DFT results

At the r²SCAN+rVV10 level, tetragonal Hf2Hg (space group I4/mmm) shows a magnetization M of 0.00 μB per atom. According to r²SCAN+rVV10, TlInS2-III has a magnetization M of 0.00 μB per atom. At the r2SCAN level, LiLa3Al2 (space group P-3m1) shows a magnetization M of 0.00 μB per atom. At the r²SCAN+rVV10 level, monoclinic Ca2BiF (space group P2_1/c) shows a magnetization M of 0.00 μB per atom. At the r2SCAN level, cubic TiMo (space group Pm-3m) shows a magnetization M of 0.00 μB per atom. At the r2SCAN level, gamma-Ca2SiO4 (space group Pnma) shows a magnetization M of 0.00 μB per atom. At the HSE06 level, tetragonal K2HgSe2 (space group I4/mmm) shows a magnetization M of 0.00 μB per atom. At the r2SCAN level, double perovskite La2ZnRhO6 (remark: the magnetic order is undecided) shows a magnetization M of 0.10 μB per atom. At the r2SCAN level, orthorhombic Ca2BiO2(AsO4) (space group Cmc2_1) shows a magnetization M of 0.00 μB per atom. According to r2SCAN, PrCu2Sn2 (space group P4/nmm) (remark: 4f moments left out) has a magnetization M of 0.00 μB per atom. According to r2SCAN, orthorhombic Zr4BN2 (space group Cmcm) has a magnetization M of 0.00 μB per atom. According to r²SCAN+rVV10, monoclinic KTlGeSe3 (space group C2/m) has a magnetization M of 0.00 μB per atom. According to r2SCAN, MgAl2Si2 (space group P-3m1) has a magnetization M of 0.00 μB per atom. At the r²SCANh level, tetragonal In2AlP3 (space group I-4m2) shows a magnetization M of 0.00 μB per atom. At the r2SCAN level, orthorhombic Zr3Rh3Ga (space group Cmcm) shows a magnetization M of 0.00 μB per atom. At the HSE06 level, trirutile-type Al2TeO6 shows a magnetization M of 0.00 μB per atom. According to r2SCAN, YCo5 (space group P6/mmm) has a magnetization M of 1.32 μB per atom. When YCo5 (P6/mmm) is measured, the saturation moment per atom is 1.37 μB (CaCu5 type, 1.4 K). According to r²SCAN+rVV10, monoclinic Ca2RuGe2 (space group C2/m) has a magnetization M of 0.00 μB per atom. At the HSE06 level, CaMgSi2O6 diopside shows a magnetization M of 0.00 μB per atom. According to HSE06, MgTe (space group F-43m) has a magnetization M of 0.00 μB per atom. At the r2SCAN level, tetragonal YTaCo4B4 (space group P4/mmm) shows a magnetization M of 0.00 μB per atom. At the r2SCAN level, CsAlS2 (space group C2/c) shows a magnetization M of 0.00 μB per atom. At the r2SCAN level, monoclinic Y2IrZn (space group P2_1/m) shows a magnetization M of 0.00 μB per atom. According to HSE06, orthorhombic CaTi2O5 (space group Pmmn) has a magnetization M of 0.00 μB per atom. According to r2SCAN, BaSrZnWO6 (space group I-4) has a magnetization M of 0.00 μB per atom. At the r2SCAN level, orthorhombic KPd5As3 (space group Cmcm) shows a magnetization M of 0.00 μB per atom. According to optB86b-vdW, rhombohedral Pt2Te3 (space group R-3m) has a magnetization M of 0.00 μB per atom. According to r2SCAN, rhombohedral Hf3Al4C6 (space group R-3m) has a magnetization M of 0.00 μB per atom. At the r2SCAN level, B2 SrO shows a magnetization M of 0.00 μB per atom. At the r²SCAN+rVV10 level, monoclinic ordered AgGaTe1.5S0.5 (space group C2) shows a magnetization M of 0.00 μB per atom. At the r²SCAN+rVV10 level, tetragonal Li3YIn4 (space group I-4m2) shows a magnetization M of 0.00 μB per atom. According to r²SCAN+rVV10, trigonal GaGeTe3 (space group P-31m) has a magnetization M of 0.00 μB per atom.